Simulation summary

## KFeSiO4 (Pna21)
DFT (r2SCAN) results
net spin moment: 0.00 μB/atom

## double perovskite Ba2MnMoO6 (Fm-3m)
DFT (PBEsol) results
net spin moment: 0.36 μB/atom

## GdCo9Ge4 (I4/mcm)
PBE+U results
net spin moment: 0.02 μB/atom

## EuRu2GaAs (I4mm), (001)-plane biaxial strain: +0.75%
DFT (PBE) results
net spin moment: 1.37 μB/atom

## Ca3FeNiO6 (R-3c)
DFT (r2SCAN) results
net spin moment: 0.36 μB/atom

## Cu2Sb-type Mn2Sb, (001)-plane biaxial strain: -1.6%
DFT (LDA) results
net spin moment: 0.00 μB/atom
lab value: unstrained Mn2Sb (P4/nmm): saturation moment per atom 0.624 μB

## CoPt2Ni (Cm)
DFT (PBEsol) results
net spin moment: 0.81 μB/atom

## AlRuO3 (Pm-3m)
DFT (PBE) results
remark: not the ground state; doubtful
net spin moment: 0.96 μB/atom

## Cr4GaSe8 (F-43m)
DFT (r2SCAN) results
net spin moment: 0.69 μB/atom

## TiTaO4 (P-421m)
DFT (LDA) results
net spin moment: 0.15 μB/atom

## Ca2TiVO6 (P4/mmm), under 4.5 GPa
hybrid DFT (HSE06) results
remark: doubtful
net spin moment: 0.10 μB/atom

## LiVF3 (R-3), (0001)-plane biaxial strain: -1%
WC results
net spin moment: 0.00 μB/atom